PET-MAD-S 1.6+D3(BJ) (machine-learned potential) gives Na2PdC2 in P-3m1 a V/N of 17 Å^3/atom. DFT (PBE) predicts that B2 LaZn has a lattice constant a of 3.758 Å, a ρ of 6.389 g cm⁻³, an average nearest-neighbor distance of 3.255 Å and an average bond length from Zn to its 8 closest atoms of 3.255 Å. Experiment gives it a = 3.76 Å (B2). DFT (PBE) gives a Nb$_{2}$GeSe(100) slab in Imm2 (3.4 Å thick) a WF of 4.8 eV. DFT (PBEsol) predicts that the (100) surface of In2O3 in Pbcn (15.9 Å film) has an average nearest-neighbor distance of 2.113 Å, a film thickness measured between the outermost atomic centers of 14.26 Å and a shortest interatomic distance of 2.058 Å. HSE06 hybrid DFT predicts that a (001) slab of low cristobalite (SiO$_{2}$) (7.1 Å thick) has an ionisation energy of 9.3 eV. In experiments on SiO2 (amorphous), the ionisation energy is 9.4 eV. DFT (PBEsol) gives a RuNiGe$_{2}$(001) slab in P2$_{1}$/m (18.9 Å thick) a surface energy γ of 1.8 J/m2. PBE0@PBE gives the (100) surface of Cs3BrI2 in Cmmm (9.4 Å film) an electron affinity (EA) of 0.9 eV. DFT (PBEsol) gives $\mathrm{N_{O}}$ (site 2 of 2) in ScGa$_{2}$AlO$_{6}$ in R3 (doped with 8.33% nitrogen) a total spin magnetic moment of the cell of 1 Bohr magnetons and a largest atomic spin magnetic moment of 0.497 Bohr magnetons.